Crystal	Symmetry	System	Theory	Remark	Ballistic Landauer conductance [G₀]	Ballistic conductance per unit cross-sectional area [×10¹⁵ S/m²]	Conductance per unit cross section relative to bulk in the ballistic limit	Conductivity ratio σ/σ$_{bulk}$ assuming equal, constant relaxation times	Ratio of majority-spin to total ballistic conductance [%]
cubic RhAl	Pm$\bar{3}$m	unsupported nanowire of diameter 0.48 nm with its axis along [100], made, 4 atoms per unit cell, composition Al$_{2}$Rh$_{2}$, T = 300 K, transport along the wire axis	RPBE on rescaled r2SCAN geometries	not checked against measurements	2.03	0.863	1.80	1.58	49